With DFT (r2SCAN), we obtain for Sm3Sb5O12 (#217) a bulk modulus of 68 GPa.
With r2SCAN + spin-orbit coupling, we obtain for Ca2AuAs (#225) a SOC-induced valence-band spin splitting of 0.00 meV, a valence-band spin-splitting coefficient α of 0.00 eV Å, a SOC-induced conduction-band spin splitting of 0.00 meV and a spin-splitting coefficient αCB of 0.00 eV Å.
Calculations on C15H8Co2MoO8 (#2) with r2SCAN+rVV10 yield an average volume per atom of 11.7 Å³/atom.
With DFT (r2SCAN), we obtain for La2PdGe (#11) a Drude plasma energy ħΩ_p of 1.74 eV, an rms electron group velocity at EF of 3.01 ×10⁵ m/s, a ρ0λ product of 52.8 ×10⁻¹⁶ Ω m², a plasma frequency along the direction where it is lowest of 1.26 eV, a plasma frequency along the direction where it is highest of 2.00 eV and a resistivity scaling figure of merit ρλ for the best axis of 40.0 ×10⁻¹⁶ Ω m².